Computed values

When the reaction H2* → 2 H* on Ir(211) precovered with 2.2 (Cp) per nm² (1.82 nm² cell) is calculated with optB88-vdW//rev-vdW-DF2 (remark: not checked against measurements; it may split as it lands), the reaction energy at infinite separation of the adsorbed species is -1.01 eV.
When RuH2(PF3)4* → RuH(PF3)4* + H* on Al/Ru-terminated RuAl(110) is calculated with RPBE//rev-vdW-DF2 (remark: this method puts whole depositions too far uphill; a pose with a barely broken bond is lower), the reaction energy at infinite separation of the adsorbed species is -1.22 eV.
We ran rev-vdW-DF2 on the step NH3* → NH2* + H* on hfac-precovered Rh(211) (1.7 hfac/nm²) (1.78 nm² cell, hfac: hexafluoroacetylacetonate) (remark: not checked against measurements; the layer has a lower arrangement that the search missed; the search may have missed a lower arrangement of the layer) and found that its reaction energy at infinite separation of the adsorbed species is 0.02 eV.
When the surface reaction SiH4_ads → SiH3_ads + H_ads on Ru(0001) with 6.9 × 10¹⁴ cm⁻² of preadsorbed Cl (1.02 nm² surface supercell) is calculated with rev-vdW-DF2 (remark: not checked against measurements; it may split as it lands), the reaction energy at infinite separation of the adsorbed species is -0.25 eV.